At the HSE06 (partly with r2SCAN force constants) + T-matrix and Boltzmann transport level, Gd incorporated on the Al sublattice in wurtzite aluminum nitride (neutral charge state, isotropic average) (remark: the same calculation in r2SCAN missed its lab check) shows a threshold defect concentration (10% decrease in lattice thermal conductivity κ<sub>lat</sub>, 300 K) of 1.4e+18 cm^-3 and a threshold defect concentration (50% decrease in lattice thermal conductivity κ<sub>lat</sub>, 300 K) of 3.8e+19 cm^-3.
At the r2SCAN + T-matrix and Boltzmann transport level, Pd on Ge's site in diamond-cubic Ge [Fd-3m] (neutral) (remark: this method missed its lab check; the change in the bonds probably reaches beyond the atoms calculated; rough, as its electronic state depends on the k-points; rough, as an atom is too loosely held to be harmonic; rough, as its distortion may be an artifact of one k-point) shows a threshold defect concentration (10% decrease in lattice thermal conductivity κ<sub>lat</sub>, 300 K) of 5.3e+17 cm^-3 and a threshold defect concentration (50% decrease in lattice thermal conductivity κ<sub>lat</sub>, 300 K) of 2.6e+19 cm^-3.